DFT results

We ran r²SCAN+rVV10 on RbNaMg2Sb2 (P4mm) and found that its electron mass (in the ab plane) is 0.20 m_e and its electron mass (along c) is 0.30 m_e.

We ran r2SCAN on RuLa₂CaC₄ (C2/m) and found that its electrons per atom (filled shells, C 2p) is 3.1 and its band centre from the Fermi level (filled shells, C 2p) is -4.58 eV.

We ran r2SCAN on KNiRhS3 (P21/m) and found that its electron density of states mass is 9.2 m_e, its effective density of conduction states at 300 K is 6.9e+20 per cm³, its distance to the next conduction band of its spin is 0.33 eV, its hole mass is 1.8 m_e, its hole density of states mass is 3.4 m_e and its effective density of valence states at 300 K is 1.5e+20 per cm³.

When PuAgH₂Br₈ (P-1) is calculated with HSE06, the calculated least direct gap is 0.85 eV.

We ran r2SCAN on IrCa₄ (I4₁/amd) and found that its shear modulus is 18.1 GPa, its Young's modulus is 45.2 GPa, its Poisson ratio is 0.25, its density is 3.49 g/cm³, its hydrostatic bulk modulus is 28.9 GPa and its universal anisotropy index is 0.31.

We ran r2SCAN on CaPt3Al5 (Cmcm) and found that its field gradient Vzz (Ca) is 1.28 ×10²¹ V/m², its field gradient's asymmetry (Ca) is 0.12, its quadrupole coupling size (Ca) is 1.26 MHz and its highest NQR line (Ca) is 0.270 MHz.

We ran r2SCAN on BeMo₄B₃ (Pmm2) and found that its wavelength (dip in reflectance) is 400 nm and its reflectance (dip in reflectance) is 44 %.

We ran r2SCAN on Sn₂Ga₂Ba (I4/mmm) and found that its interband ε2 (0.5 eV) is 15, its interband ε2 (0.75 eV) is 32, its interband ε2 (1 eV) is 22, its interband ε2 (1.25 eV) is 18, its interband ε2 (1.5 eV) is 23 and its interband ε2 (2 eV) is 22.